{"formula": "vacancy-ordered double perovskite cesium tellurium bromide", "case": "neutral vacancy on the tellurium sublattice (V(Te)), 36-atom simulation cell, with respect to the elemental phases", "xc": "LDA", "remark": "doubtful: it includes the strain energy of another functional's geometry", "formation enthalpy [eV]": 3.39}
{"formula": "trigonal ZnBi2O6", "sg": "P-31m", "case": "neutral zinc antisite on the bismuth site (Zn(Bi)), 27-atom simulation cell, with respect to the elemental phases", "xc": "GGA-PBEsol", "formation enthalpy [eV]": 3.17}
{"formula": "monoclinic ZrTi2O6", "sg": "C2", "case": "neutral native zirconium interstitial (Zr(i)), 36-atom simulation cell, with respect to the elemental phases", "xc": "LDA", "remark": "doubtful: it includes the strain energy of another functional's geometry", "formation enthalpy [eV]": 0.39}
{"formula": "orthorhombic IrIn3", "sg": "Cmcm", "case": "neutral vacancy on the indium sublattice (V(In)) (12-fold site), 24-atom host supercell, In-rich regime", "xc": "PET-MAD-S 1.6 (machine-learned potential)", "formation enthalpy [eV]": 1.32}
{"formula": "tetragonal Mg2Pt9Sb", "sg": "P4/mmm", "case": "neutral vacancy on the platinum sublattice (V(Pt)) (site 2 of 4), 24-atom simulation cell, with respect to the elemental phases", "xc": "HSE", "remark": "doubtful: it includes the strain energy of another functional's geometry", "formation enthalpy [eV]": 1.60}
{"formula": "trigonal In5AlP2As4", "sg": "P3m1", "case": "neutral vacancy on the phosphorus sublattice (V(P)) (next to 4 In), 48-atom simulation cell, with respect to the elemental phases", "xc": "r2SCAN+rVV10", "formation enthalpy [eV]": 2.68}
{"formula": "Ni5SiSe2", "case": "neutral nickel antisite on the selenium site (Ni(Se)) in a sheet, 32-atom simulation cell, with respect to the elemental phases", "xc": "optB86b-vdW", "remark": "doubtful: it includes the strain energy of another functional's geometry", "formation enthalpy [eV]": 2.92}
{"formula": "hexagonal LaRh3Ga2", "sg": "P6/mmm", "case": "neutral vacancy on the gallium sublattice (V(Ga)), 36-atom simulation cell, with respect to the elemental phases", "xc": "HSE", "remark": "doubtful: it includes the strain energy of another functional's geometry", "formation enthalpy [eV]": 3.12}